First-principles data

Q: What does r²SCAN give for Cr-doped Σ11 (113)[1-10] symmetric tilt grain boundary in fcc Rh (1 solute atom per 0.84 nm²) (remark: not checked against measurements)?
A: The free-surface segregation energy from a substitutional site in bulk Rh (negative if bound) (solute left where the cleavage finds it) is 0.05 eV.